Simulation summary

InBP2 in R3m, neutral V_{P} center (4-fold site), 28-atom cell, from the pure elements / r²SCAN+rVV10 / formation energy: -0.07 eV
Bi4SeS5 in Pm / PBE+D3(BJ) / calculated band gap: 0.47 eV